Calculated properties

Calculations on V₄SbTe₈ (space group F4̄3m) with r2SCAN+rVV10 yield a magnetisation of 0.25 T and a spin polarisation at Fermi level of 86 %.
Calculations on LuK₂IO₆ (space group Fm3̄m) with r2SCAN meta-GGA yield a nearest neighbours (I–O) of 1.88 Å, a nearest neighbours (Lu–O) of 2.19 Å and a nearest neighbours (K–O) of 2.88 Å.
With r2SCAN meta-GGA, we obtain for Y2RhGe3 (space group Pmm2) a nearest neighbours (Rh–Ge) of 2.39 Å, a nearest neighbours (Ge–Ge) of 2.45 Å, a nearest neighbours (Y–Rh) of 3.00 Å and a nearest neighbours (Y–Ge) of 3.04 Å.
With r2SCAN meta-GGA, we obtain for Ru₂La₃Ge₇ (space group Cmmm) a mean interband ε2 from 800 to 2500 nm of 37.
Calculations on Ru₃Ba₂O₁₀ (space group C2/m) with r2SCAN meta-GGA yield an elastic constant (C44) of 48.8 GPa, an elastic constant (C55) of 47.8 GPa, an elastic constant (C66) of 12.0 GPa, an elastic constant (C15) of 0.2 GPa, an elastic constant (C25) of 12.9 GPa and an elastic constant (C35) of -40.6 GPa.
Calculations on Y3Ni3Ir (space group Cmcm) with r2SCAN meta-GGA yield a mean Bader basin volume (Y) of 16.0 Å³, a mean Bader basin volume (Ni) of 18.8 Å³ and a mean Bader basin volume (Ir) of 25.9 Å³.
Calculations on V₂AgTe₄ (space group I4₁/amd) with r2SCAN+rVV10 yield a log moment slope with log volume of 0.45 and a hydrostatic bulk modulus of 57.2 GPa.
Calculations on C₁₄H₈AgN₃O₃ (space group P1̄) with r2SCAN+rVV10 yield a bulk modulus of 15 GPa.
With r2SCAN+rVV10, we obtain for LiKICl (space group P3m1) a distance to the next valence band of 0.00 eV.
Calculations on OsZr₆Cl₁₅ (space group Im3̄m) with r2SCAN+rVV10 yield a nearest neighbours (Zr–Os) of 2.54 Å and a nearest neighbours (Zr–Cl) of 2.57 Å.
With r2SCAN meta-GGA, we obtain for MgHfPd6 (space group P4/mmm) a nearest neighbours (Hf–Pd) of 2.79 Å, a nearest neighbours (Pd–Pd) of 2.79 Å and a nearest neighbours (Mg–Pd) of 2.80 Å.
Calculations on EuAt₂·2H₂O (space group C2/c) with r2SCAN meta-GGA yield a quadrupole coupling size (O) of 8.15 MHz, a highest NQR line (O) of 2.22 MHz, a field gradient Vzz (At) of 16.6 ×10²¹ V/m² and a field gradient's asymmetry (At) of 0.83.
Calculations on Sn₂In₂La₅ (space group Cmce) with r2SCAN meta-GGA yield a nearest neighbours (Sn–Sn) of 2.97 Å, a nearest neighbours (La–Sn) of 3.32 Å and a nearest neighbours (La–In) of 3.33 Å.
With r2SCAN meta-GGA, we obtain for Pd₂NiTa (space group Pmmn) an interband ε2 (0.5 eV) of 33, an interband ε2 (0.75 eV) of 25, an interband ε2 (1 eV) of 28, an interband ε2 (1.25 eV) of 24, an interband ε2 (1.5 eV) of 27 and an interband ε2 (2 eV) of 30.
Calculations on SnAuSr (space group P6̄m2) with r2SCAN meta-GGA yield an interband ε2 (3 eV) of 7.0 and an interband ε2 (5 eV) of 5.2.
Calculations on SrIrCl6 (space group C2/c) with r2SCAN+rVV10 yield a mean Bader basin volume (Sr) of 18.3 Å³, a mean Bader basin volume (Ir) of 14.0 Å³ and a mean Bader basin volume (Cl) of 27.0 Å³.
Calculations on 2H-NiBaO₃ (space group P6₃/mmc) with r2SCAN+U yield a bulk modulus of 99 GPa.
Calculations on MgCu₂F₆ (space group Pnnm) with r2SCAN meta-GGA yield a distance to the next valence band of its spin of 0.15 eV.
Calculations on TaTi₂Ge (space group P4/mmm) with r2SCAN meta-GGA yield an elastic constant (C11) of 180 GPa, an elastic constant (C12) of 163 GPa, an elastic constant (C13) of 103 GPa, an elastic constant (C33) of 254 GPa, an elastic constant (C44) of 89.6 GPa and an elastic constant (C66) of 59.9 GPa.
With r2SCAN+rVV10, we obtain for Y₆PTe₅ (space group C2/m) a states at the Fermi level of 0.48 per eV per atom.
With r2SCAN meta-GGA, we obtain for Ga₂Y₃Ca (space group Pmc2₁) a log moment slope with log volume of 1.00 and a hydrostatic bulk modulus of 48.1 GPa.
Calculations on Th₂S₅ (space group Pbcn) with r2SCAN meta-GGA yield a formation energy of -2.00 eV/atom.
With r2SCAN meta-GGA, we obtain for Ru₆ScP₄ (space group P6̄m2) an elastic constant (C11) of 422 GPa, an elastic constant (C12) of 166 GPa, an elastic constant (C13) of 193 GPa, an elastic constant (C33) of 352 GPa and an elastic constant (C44) of 107 GPa.
Calculations on Zn₂MgLa₈ (space group C2/m) with r2SCAN meta-GGA yield a mean Bader basin volume (La) of 32.7 Å³, a mean Bader basin volume (Mg) of 33.0 Å³ and a mean Bader basin volume (Zn) of 30.7 Å³.